Computed values

## monoclinic HfO₂ (P2₁/c), Ba at the Hf position complexed with Ba at the Hf position, charge -1, spin 1/2, about C1 symmetry, nucleus: Ba with 10 O at 2.32 to 3.31 Å, part of the defect, 2.45 Å from the atom with the most spin
HSE06 results
remark: this charge is never the stable one
¹³⁷Ba nuclear quadrupole coupling constant: -115 MHz
asymmetry parameter η: 0.64
spin density integrated over the atom's Voronoi cell: 0.021 electrons
PAW-sphere s spin population of the atom: 0.001 electrons
l = 1 component of the spin population in the atom's PAW sphere: 0.012 electrons
d-orbital spin population in the atom's PAW sphere: 0.011 electrons